Simulation summary

Formula & Symmetry & Case & Theory & Remark & Result \\
\hline
CaPbF$_{6}$ & R-3 & - & r2SCAN & doubtful: two programs disagree under PBEsol & lowest optical-branch frequency at the BZ center (negative for an imaginary mode) -41.35 1/cm \\
AlSiS & R-3m & - & r2SCAN+rVV10 & - & lowest optical-branch frequency at the BZ center (negative for an imaginary mode) 77.65 1/cm; Tr(κ$_{L}$)/3 at 300 K 29.19 W/m-K; 300 K lattice thermal conductivity (LTC) transverse to the c axis 42.05 W/m-K; average κ$_{L}$ at 300 K (isotopically pure) 29.84 W/m-K \\
Ta$_{2}$C & R-3m & - & PBEsol & - & lowest optical-branch frequency at the BZ center (negative for an imaginary mode) 134.6 1/cm \\
Sn$_{2}$PtS$_{3}$Se$_{3}$ & Cm & at a pressure of 3 GPa & r2SCAN+rVV10 & - & lowest optical-branch frequency at the BZ center (negative for an imaginary mode) 59.67 1/cm \\